hydroxylated monoclinic HfO2(-111) (2.3 terminal OH and 2.3 bridging OH per nm²) with adsorbed Br2, not dissociated, surface concentration 0.76E14 cm-2 by r2SCAN+rVV10 → shortest interfacial Br-Hf bond, adsorbate Br to substrate Hf 3.20 Å, length of the shortest O-H···Br H-bond, measured from the surface H atom to the acceptor 2.48 Å, largest change in Br–Br bond distance upon adsorption 0.099 Å